DFT results

Q: What does DFT-HSE06 give for Pt on a lattice site in Ge (at the measured lattice, charge -1, spin 1/2, about Cs symmetry, nucleus: Ge with 1 Pt at 2.37 Å and 3 Ge at 2.40 to 2.49 Å, 2.37 Å from the atom with the most spin) (remark: sensitive to the k-mesh; rough, as it's sensitive to the k-mesh; the isotropic part lacks core polarization)?
A: The isotropic hyperfine coupling A_iso of the ⁷³Ge nucleus is 9.53 MHz and the ⁷³Ge axial hyperfine parameter b (defined by A∥ = a + 2b) is 0.50 MHz.